{"formula": "hydroxylated (101) face of α-cristobalite SiO₂ with 4.9 OH nm⁻² present as single silanols", "case": "band of the symmetric N-H stretch of NH2 bonded to Hf (one mode per cell) at the reacting site after the step O-HfI3* + NH3 → O-HfI2(NH2)* + HI (earlier: HfI4 binds at O-H and loses I as HI), 1.6 nm² per periodic cell", "xc": "PBEsol", "remark": "not checked against measurements; another conformer than in r2SCAN+rVV10; the product may have lower forms; rough, from few k-points", "infrared intensity (per cell, summed over both in-plane directions) [km/mol]": 51}